DFT results

Cu3TiS4 (P-43m); r2SCAN; absorption cross section per unit volume of a small sphere in water from 400 to 700 nm 14 μm²/μm³; absorption cross section per unit volume of a small sphere in water from 700 to 1350 nm 5.2 μm²/μm³
AuSbS2 (C2/c, No. 15); r2SCAN+rVV10; closest Au–S contact distance 2.31 Å; closest Sb–S contact distance 2.45 Å
C13H11ClF3NO2 (P-1, No. 2); r2SCAN+rVV10 shifted to the HSE06 gap; n∞ 1.73; ion-clamped dielectric constant 2.99; index of refraction at 589 nm 1.77; long-wavelength birefringence 0.212; optical birefringence at 589 nm 0.259; Abbe number 21
Hf4RuIr3 (I4/mmm, No. 139); r2SCAN; hafnium 5d occupation number per atom 2.9; occupied Hf 5d band center relative to the Fermi level -3.59 eV; ruthenium 4d occupation number per atom 7.4; occupied Ru 4d band center relative to the Fermi level -2.98 eV; iridium 5d occupation number per atom 7.9; occupied Ir 5d band center relative to the Fermi level -3.68 eV